Calculated properties

HSE06 hybrid DFT run on indium on the silicon site near the interface of a-SiO2 on a-InGaZnO4, 2.1 Å into the amorphous SiO2 from interface 2, at a site bonded to 4 O (remark: one site in one model) finished: integrated spin density in charge state 0 = 1 μB, shortest bond length of the In atom, to O, charge state 0 = 1.970 Å, intrinsic atomic orbital (IAO) partial charge of In in charge state 0 = 1.34 e, largest atomic Hirshfeld spin population, on O, charge state 0 = 0.56 μB
HSE06 hybrid DFT run on substitutional Sb on the S site in freestanding 1T-ZrS2 monolayer (remark: such sites, shapes and spins missed their lab check) finished: net magnetic moment from spin at q = +2 = 1 μB, Sb–S bond length to the nearest neighbor (q = +2) = 2.51 Å, Sb Bader charge, charge state +2 = 0.21 e, net magnetic moment from spin at q = +1 = 0.0 μB, Sb–S bond length to the nearest neighbor (q = +1) = 2.57 Å, Sb Bader charge, charge state +1 = -0.13 e
HSE06 hybrid DFT run on V_As near the Al2O3/InAs(001) interface (In-terminated InAs), 2.0 Å into the InAs from interface 1, the upper cation-terminated (001) face of InAs against Al2O3, at a site bonded to 4 In (remark: one site in one model; the defect moves or rebonds away from this site) finished: integrated spin density in charge state +1 = 0.00 μB, shortest distance between In atoms on opposite sides of the vacancy, charge state +1 = 2.86 Å
HSE06 hybrid DFT run on hafnium on the indium site near the interface of a-HfO2 on a-In3GaZn2O8, 1.5 Å into the amorphous In3GaZn2O8 from interface 1, at a site bonded to 5 O (remark: one site in one model) finished: integrated spin density in charge state +1 = 0.00 μB, shortest bond length of the Hf atom, to O, charge state +1 = 2.005 Å, intrinsic atomic orbital (IAO) partial charge of Hf in charge state +1 = 1.56 e
HSE06 hybrid DFT run on Ga_Al centre near the interface of Al2O3-capped Al0.25Ga0.75N(0001), 0.9 Å into the amorphous Al2O3 from interface 2, the N face, (000-1), of Al0.25Ga0.75N against Al2O3, at a site bonded to 1 N + 3 O (remark: one site in one model) finished: integrated spin density in charge state +1 = 1 μB, shortest bond length of the Ga atom, to O, charge state +1 = 1.765 Å, intrinsic atomic orbital (IAO) partial charge of Ga in charge state +1 = 1.18 e, largest atomic Hirshfeld spin population, on N, charge state +1 = 0.73 μB
HSE06 hybrid DFT run on Si DB (three C back bonds) with the DB atom replaced by Al near the interface of SiO2 on the (0001) and (000-1) faces of 4H-SiC, 0.8 Å into the 4H-SiC from interface 1, the Si face, (0001), of 4H-SiC against SiO2 (remark: one site in one model) finished: integrated spin density in charge state 0 = 0.00 μB, shortest bond length of the Al atom, to C, charge state 0 = 1.927 Å, intrinsic atomic orbital (IAO) partial charge of Al in charge state 0 = 0.95 e
HSE06 hybrid DFT run on substitutional Si on an Al site with added H near the amorphous Al2O3/amorphous InGaZnO4 interface, 0.9 Å into the amorphous Al2O3 from interface 1 (remark: one site in one model) finished: integrated spin density in charge state 0 = 0.00 μB
HSE06 hybrid DFT run on Ga_As near the Al2O3/cation-terminated In0.5Ga0.5As(001) interface, 0.7 Å into the In0.5Ga0.5As from interface 2, the lower cation-terminated (001) face of In0.5Ga0.5As against Al2O3, at a site bonded to 2 Ga + 2 In (remark: one site in one model) finished: integrated spin density in charge state 0 = 0.00 μB, shortest bond length of the Ga atom, to O, charge state 0 = 1.865 Å, intrinsic atomic orbital (IAO) partial charge of Ga in charge state 0 = 0.63 e
HSE06 hybrid DFT run on O dangling bond (backed by one Si) with added F near the interface of SiO2 on Si(001) (model 2), 3.8 Å into the amorphous SiO2 from interface 2 (remark: one site in one model; the passivant doesn't stay bonded at the defect; the defect moves or rebonds away from this site; its depth differs with its charge) finished: integrated spin density in charge state -2 = 0.00 μB, shortest bond length of the F atom, to Si, charge state -2 = 1.678 Å, intrinsic atomic orbital (IAO) partial charge of F in charge state -2 = -0.60 e
HSE06 hybrid DFT run on O-vacancy defect with H and F added, near the a-HfO2/a-SiO2 heterointerface, 0.3 Å into the amorphous HfO2 from interface 1 (remark: one site in one model) finished: integrated spin density in charge state -2 = 0.00 μB
HSE06 hybrid DFT run on near-interface Si vacancy in Si2N2O/Si(001), 0.9 Å into the Si from interface 1, at a site bonded to 2 N + 2 Si (remark: one site in one model) finished: integrated spin density in charge state -3 = 1 μB, shortest distance between N atoms on opposite sides of the vacancy, charge state -3 = 2.93 Å, largest atomic Hirshfeld spin population, on Si, charge state -3 = 0.33 μB
HSE06+D3(BJ) run on interstitially incorporated O close to where an amorphous Al2O3 film meets a single layer of MoS2, 0.2 Å into the monolayer MoS2 from interface 1, bonded to 1 S at charge 0, bonded to 1 Al + 1 S at charge -2 (remark: one site in one model) finished: integrated spin density in charge state -1 = 1 μB, shortest bond length of the O atom, to S, charge state -1 = 1.506 Å, intrinsic atomic orbital (IAO) partial charge of O in charge state -1 = -0.81 e, largest atomic Hirshfeld spin population, on Mo, charge state -1 = 0.39 μB
HSE06 hybrid DFT run on O interstitial near the amorphous Al2O3/amorphous In3GaZn2O8 interface, 2.3 Å into the amorphous Al2O3 from interface 1, bonded to 2 O at charge +2, bonded to 1 Al + 1 In + 1 Zn at charge -2 (remark: one site in one model; the defect moves or rebonds away from this site) finished: integrated spin density in charge state 0 = 0.00 μB, shortest bond length of the O atom, to Al, charge state 0 = 1.814 Å, intrinsic atomic orbital (IAO) partial charge of O in charge state 0 = -0.83 e
HSE06 hybrid DFT run on H interstitial near the interface between HfO2 and Ga-terminated GaAs(001), 0.1 Å into the amorphous HfO2 from interface 2, the lower cation-terminated (001) face of GaAs against HfO2, bonded to 1 O at charge +1, bonded to 1 Ga + 1 Hf at charge -1 (remark: one site in one model) finished: integrated spin density in charge state +1 = 0.00 μB, shortest bond length of the H atom, to O, charge state +1 = 0.977 Å, intrinsic atomic orbital (IAO) partial charge of H in charge state +1 = 0.37 e
HSE06 hybrid DFT run on H interstitial defect in the vicinity of the monoclinic ZrO2(001)/a-SiO2 interface, 6.8 Å into the amorphous SiO2 from interface 2, bonded to 1 O at charge +1, bonded to 1 Si at charge -1 (remark: one site in one model) finished: integrated spin density in charge state -1 = 0.00 μB, shortest bond length of the H atom, to Si, charge state -1 = 1.494 Å, intrinsic atomic orbital (IAO) partial charge of H in charge state -1 = -0.23 e
HSE06 hybrid DFT run on extra carbon atom in an interstitial position near the Al2O3/SiC(0001) boundary (4H polytype), 0.5 Å into the amorphous Al2O3 from interface 2, the C face, (000-1), of 4H-SiC against Al2O3, bonded to 1 C + 3 Si at charge +2, bonded to 2 Al + 1 C + 1 Si at charge -4 (remark: one site in one model) finished: integrated spin density in charge state 0 = 0.00 μB, shortest bond length of the C atom, to O, charge state 0 = 1.268 Å, intrinsic atomic orbital (IAO) partial charge of C in charge state 0 = 0.10 e